The band of the Hf-Cl stretch of Cl bonded to Hf (2 modes per cell) at the reacting site after the step O-HfCl3* + H2Se → O-HfCl2(SeH)* + HCl (earlier: HfCl4 binds at O-H and loses Cl as HCl) on SiO2(101) (α-cristobalite, 4.9 single silanols/nm²) (1.6 nm² per periodic cell) was studied in HSE06-D3(BJ) (remark: such values missed their lab check in r2SCAN+rVV10; the product may have lower forms; less sure, as it couples to atoms that were held), where its harmonic band position averaged over modes with intensities as weights equals 359 cm^-1.
A surface Al atom (bonded to 3 O, and to C of the adsorbate; 0.4 Å above the adsorbate-free surface's top heavy atom) beside intact adsorbed AlMeCl2 on clean (0001) face of Al2O3 in the alpha phase (θ = 0.73 nm⁻²) was studied in HSE06 ΔSCF on r²SCAN+rVV10 geometries (remark: its lab check passed, but had no case like this), where its Al 2p3/2 chemical shift referenced to the substrate's own Al 2p3/2 line equals 0.42 eV.
Within DFT-r2SCAN, the C_O–Si_Zr complex in monoclinic zirconium oxide (charge +3, at a 3-fold site of O, C1 symmetry, local vibrational mode: the 2nd highest of 3, mainly a stretch of O-C) is found to have a fractional contribution of the defect's carbon atom to the kinetic energy of the mode of 0.67, a normalized kinetic energy distribution (KED) weight in the mode for a neighboring O atom 1.38 Å away from the defect's C of 0.25, a normalized kinetic energy distribution (KED) weight in the mode for a neighboring O atom 1.33 Å away from the defect's C of 0.04 and a fractional contribution of the defect's silicon atom to the kinetic energy of the mode of 0.02.
Within PBEsol + spin-orbit coupling + Landauer transport, Ag at the Σ3 (111)[1-10] symmetric tilt grain boundary in bcc W (substituting for W, 5.75 solute atoms per nm²) (remark: the same calculation in r2SCAN missed its lab check on pure metals' clean boundaries; may not be converged) is found to have an impurity-induced excess boundary resistance (resistance × area) of 0.45 fΩ m², an AR of 1.90 fΩ m², an electron reflection coefficient R (mean) of 60.1 % and an area-normalized Landauer conductance of 0.3169 ×10¹⁵ S/m².